DFT results

Ga at the Mg position in magnesium oxide (charge +1) was studied in DFT-PBEsol, where its gallium–oxygen distance for the 6 closest oxygen neighbors equals 2.03 Å and its longitudinal force constant ΦL(Ga–O) for the 6 O atoms nearest to Ga equals 2.1 eV/Å². SiF4 precursor or reactant on a fluorinated α-Al2O3(0001) surface with 15.3 bridging fluorine atoms per nm² (coverage 0.73 per nm², intact) was studied in r2SCAN+rVV10, where its adsorbate net charge from Bader analysis equals 0.00 e and its vacuum level shift upon adsorption equals 0.00 eV. The nearest metal to an H on metal at an O vacancy holding one H (charge +1) in amorphous In-Ga-Zn-O (In:Ga:Zn = 3:1:1) was studied in r2SCAN ΔSCF (remark: not checked against measurements; a learned potential made the glass; some sites include a lasting rearrangement of the glass), where its site-to-site variation (1σ) in the In 3d core-level shift across the 5 sites where the atom in question is In equals 0.17 eV. S on C's site in 4H-SiC [P63mc] (on the hexagonal site of C, net spin 0 μB at charge +2 and 1 μB at charge +1) was studied in DFT (r2SCAN), where its generalized coordinate change ΔQ, charge states +2/+1 equals 1.26 amu^½ Å and its largest single-atom relaxation between charge states +2 and +1 equals 0.20 Å.